Calculated properties

With r²SCAN, we obtain for Ru substituting for Co at the coincidence interface of Si-terminated CoSi2(111) with Ru(0001) (solute substituted into the most open Co site, one per 0.86 nm², 7:13 surface cells matched, rotation angle 5.2°, Ru strains 2% and 2%) (remark: not checked against measurements; an idealized interface, with no sites tried inside the Ru) a segregation energy from substitutional solution in the CoSi2 bulk (negative when the solute is bound) of -1.37 eV. Calculations on S substituting for Co at the Σ5 (310)[001] symmetric tilt grain boundary in fluorite CoSi2 (substituting for Co on the boundary plane, one solute atom per 0.89 nm²) with r²SCAN (remark: not checked against measurements; a lower, rearranged form isn't counted) yield a segregation energy from substitutional solution in the CoSi2 bulk (negative when the solute is bound) of -0.38 eV.